Calculated properties

crystal & symmetry & method & VB1–VB2 splitting [eV] \\
\hline
C5H11NO & Fdd2 & r²SCAN+rVV10 & 0.00 \\
F2 O2 Sn3 & Pnma, no. 62 & r²SCAN+rVV10 & 0.00 \\
Ba1 F10 Sn2 & C2/c, no. 15 & r²SCAN & 0.00 \\
As2 Ba1 O8 Zr1 & P-3, no. 147 & r²SCAN & 0.00 \\
Ag1 In5 S8 & P-42m, no. 111 & r²SCAN+rVV10 & 0.00 \\
C9H14N2O2S & P-1, no. 2 & r²SCAN+rVV10 & 0.04 \\
CuPt-ordered GaAlAs2 & - & r²SCAN & 0.00 \\
Sr3CaBi2O9 & P-1 & r²SCAN & 0.01 \\
Cu2 S1 Se2 Zr1 & C2/m, no. 12 & r²SCAN & 0.05 \\
Li2SrHgF8 & P-1 & r²SCAN & 0.22 \\
Al1 Ba1 Ga1 O4 & C2, no. 5 & r²SCAN & 0.11 \\
Ba1 Br6 Ca1 Cd1 & P-31c, no. 163 & r²SCAN+rVV10 & 0.00 \\
Cs1 Hf1 K1 Se3 & C2/c, no. 15 & r²SCAN+rVV10 & 0.10 \\
KCdGeAs2 & P-1 & r²SCAN+rVV10 & 0.27 \\
Ba4 In1 O8 Ta1 & Cmmm, no. 65 & r²SCAN & 0.00 \\
Sr4GeN4 & C2/c & r²SCAN & 0.14 \\
P1 Te1 Y1 & Pnma, no. 62 & r²SCAN & 0.00 \\
C24H24I2S2Si2 & P-1, no. 2 & r²SCAN+rVV10 & 0.88 \\
Sr2GeSe2S2 & P21/m & r²SCAN+rVV10 & 0.51 \\
BaLa2O4 & Fd-3m & r²SCAN & 0.00 \\
platinum disulphide & R-3m, no. 166 & r²SCAN+rVV10 & 0.49 \\
Na2 O3 Ti1 & C2/c, no. 15 & r²SCAN & 0.00 \\
H2 O4 Se1 & P2_12_12_1, no. 19 & r²SCAN+rVV10 & 0.00 \\
Cs2Li2P2Se6 & C2/m & r²SCAN+rVV10 & 0.22 \\